Calculated properties

With r²SCAN, we obtain for Ge3Si2C (I-4m2) (at 10 GPa) a change in volume of -7.918 %.
With GGA-PBEsol, we obtain for cubic AlPtTiLi (F-43m, cubic) a volume of 14.1 Å³/atom.